DFT results

ωB97M-V/SMD//B3LYP-D4 gives aqueous-phase scission of the tin–oxygen bond in Sn(OH)-OSnOH (a molecular model for SnO) by the F⁻ ion (1 M etchant, 3 more waters treated explicitly, bond from the metal to the incoming group forms first) (remark: this method missed its lab check; the change with temperature is unreliable; the metal has fewer neighbors than in many solids, so may react far more easily than its film; the metal may hold too few waters; ωB97M-V's barriers on metals are below measured ones; forms with a further bridge, which can be much lower, were left out) a Δ‡G at 80 °C (greatest increase from the reactants or any preceding local minimum) of 31.2 kJ/mol and a log10 of the reaction rate per bond in 1/s from the Eyring equation at 80 °C with 1 M etchant of 8.3.
ωB97M-V/SMD//B3LYP-D4 predicts that the reaction SiH(SiH3)2-SiH3 + F⁻ (Si-Si cleavage, aqueous, Si cluster model) (associative attack at 1 molar etchant, with 3 more water molecules included explicitly) (remark: this method missed its lab check; the change with temperature is unreliable) has a Δ‡G at 80 °C (greatest increase from the reactants or any preceding local minimum) of 120.1 kJ/mol and a log10 of the reaction rate per bond in 1/s from the Eyring equation at 80 °C with 1 M etchant of -4.9.